Computed values

| crystal | system | functional | remark | result |
|---|---|---|---|---|
| interstitial H near the interface of nitrided SiO2 on Si(110) | interface 2, depth 5.1 Å (a-SiO2), coordinated by 1 O at charge +1 and by 1 Si at charge -1, E_F = Si VBM, H2 reference molecules | HISS | one site in one model; not checked against measurements | formation energy (charge 0) 2.29 eV |
| Al(acac)Cl adsorbed on Al/Cu-terminated θ-CuAl2(101) | acac: acetylacetonate | r2SCAN+rVV10//rev-vdW-DF2 | the same calculation in rev-vdW-DF2 missed its lab check | formation energy (against Al(s), CH4(g), H2O(g), HCl(g) and H2(g)) 1.47 eV |